DFT results

Q: What does r²SCAN give for the (0001) surface of CaZn2N2 (P-3m1)?
A: The surface energy per unit area is 0.93 J/m2.

Q: What does an optimally tuned hybrid (PBE-based, with a spin-orbit correction) give for Zn2TaN3 (Cmc21)?
A: The calculated smallest vertical gap minus fundamental gap at the optimally tuned hybrid level is 0.07 eV.

Q: What does r²SCAN give for Fe₄Ge (I4/m, tetragonal)?
A: The formation energy per atom is -0.03 eV per atom.

Task: estimate the r²SCAN result for TiGaGe (Cmcm, orthorhombic).
Answer: G-modulus 78 GPa and modulus of elasticity 192 GPa

Q: What does r²SCAN give for ordered Sc₀.₂₅Ga₀.₇₅N (Cm, monoclinic)?
A: The total magnetic moment per atom is 0.00 μB per atom.

Q: What does r2SCAN+D4 give for BiSe2 (C2/m)?
A: The crystallographic density Dx is 7.21 g cm⁻³ and the decomposition energy (negative if stable) is 17 meV atom⁻¹.

Task: estimate the r2SCAN, with a whole hole result for HgNO₃ (mercury(I) nitrate) (P2₁, monoclinic) (element: N, hole: whole).
Answer: first-inflection energy of the nitrogen K absorption edge with a full 1s core hole 404.6 eV, energy of the first absorption maximum at the nitrogen K edge in the full-core-hole (FCH) approximation 405.0 eV, σ_abs at the first N K-edge XAS peak (FCH) 6.234 Mb and N K-edge XANES main peak position with a full core hole 405.0 eV

Task: estimate the r2SCAN+rVV10 result for sulvanite-type copper tantalum selenide.
Answer: crystallographic density Dx 6.45 g cm⁻³, decomposition energy (negative if stable) -67 meV atom⁻¹ and atomization energy per atom 4.51 eV per atom